Computed values

Nb3Au (Pm-3n), +1.5% biaxial strain in the (111) plane by HSE06 → lowest optical phonon at the zone centre (negative if imaginary) 72.28 cm⁻¹
InAlB₂N₄ (Pm), uniaxially strained by -2.25% along [001] by HSE06 → theoretical band gap 3.7 eV